Calculated properties

## CuIrCo₂Sc₄ [R-3m, no. 166]
DFT-r2SCAN results
ΘCW: 210 K

## Sn₂Sb₂Te₄S [P-3m1, no. 164], n-type carriers
r2SCAN + SOC results
remark: The undoped crystal's own electrons and holes change the coefficient by 10 μV/K or more up to 10¹⁸ per cm³ at 300 K, up to 10¹⁹ at 600 K and up to 10²⁰ at 900 K, and the second set's often at heavier doping and lower temperature too. Those values, of which some even have their sign reversed, hang on the gap, and on giving electrons and holes the same relaxation time. r2SCAN usually makes a gap too narrow. HSE06 gives these bands a gap of 0.11 eV
thermoelectric power (TEP) at 900 K with doping of 1e+19 per cubic centimetre: -35 μV K⁻¹
thermoelectric power (TEP) at 900 K with doping of 1e+21 per cubic centimetre: -118 μV K⁻¹

## PtSc₄ [I4/m, no. 87]
DFT-r2SCAN results
electric field gradient (EFG) Vzz at scandium nuclei: 2.09 ×10²¹ V/m²
asymmetry parameter of the electric field gradient at Sc: 0.22
abs(CQ) for Sc: 11.1 MHz
frequency of the uppermost Sc NQR line: 2.37 MHz
electric field gradient (EFG) Vzz at platinum nuclei: 11.6 ×10²¹ V/m²
asymmetry parameter of the electric field gradient at Pt: 0.00

## MgCdO2 [Cm], interstitial Cd, in the growth that favours it most
r2SCAN with HSE06 band edges results
remark: further charges may be stable
E_f(q = +2, EF = E_VBM): -1.98 eV
E_f(q = +1, EF = E_VBM): 0.19 eV
E_f(q = 0, EF = E_VBM): 2.55 eV

## aluminum arsenate [I-4, no. 82], at 600 kelvin
DFT-r2SCAN results
50% thermal conductivity accumulation frequency: 74 1/cm
90% thermal conductivity accumulation frequency: 173 1/cm

## VMn₃Se₄ [Cmm2, no. 35]
r2SCAN+rVV10 results
atomization energy per atom: 4.06 eV/atom
calculated density: 4.48 g cm⁻³

## IrCo₃Hf₂ [R-3m, no. 166], 193Ir Mössbauer parameters
DFT-r2SCAN results
Ir Mössbauer ΔEQ: -3.41 mm/s
electric field gradient (EFG) Vzz at iridium nuclei: -22.1 ×10²¹ V/m²
asymmetry parameter of the electric field gradient at Ir: 0.00

## Ta4Co4Ir5 [I4/m]
r2SCAN + SOC results
magnetic anisotropy constant K: 0.40 MJ/m³
magnetic anisotropy ΔE: 0.12 meV per magnetic atom
μ₀H_K: 2.6 T
magnetic hardness parameter: 1.83
upper limit of the energy product: 30 kJ/m³

## lead tellurite [P4₁, no. 76]
DFT-r2SCAN results
polaron mass for electrons: 1.5 mₑ

## AuCaF₄ [I4/mcm, no. 140], 197Au Mössbauer parameters
DFT-r2SCAN results
Au Mössbauer ΔEQ: -0.73 mm/s
electric field gradient (EFG) Vzz at gold nuclei: -6.27 ×10²¹ V/m²
asymmetry parameter of the electric field gradient at Au: 0.76

## MoInCaF₆ [P-31c, no. 163]
r2SCAN + SOC results
magnetic anisotropy constant K: 0.64 MJ/m³
magnetic anisotropy ΔE: 0.66 meV per magnetic atom
μ₀H_K: 7.7 T
magnetic hardness parameter: 4.27
upper limit of the energy product: 9 kJ/m³

## IrRhSrO₆ [P312, no. 149]
DFT-HSE06 results
computed direct gap Eg^dir: 1.02 eV